Calculated properties

| crystal | space group | theory | valence-band spin-splitting energy [meV] | coefficient α of the SOC-induced valence-band spin splitting [eV Å] | CB spin splitting [meV] | k-linear conduction-band spin-splitting coefficient [eV Å] |
|---|---|---|---|---|---|---|
| Tl2Mg3Cl8 | C2/m | r2SCAN with spin–orbit coupling | 0.00 | 0.00 | 0.00 | 0.00 |
| C8H8N2S2 | P21/c | r2SCAN with spin–orbit coupling | 0.00 | 0.00 | 0.00 | 0.00 |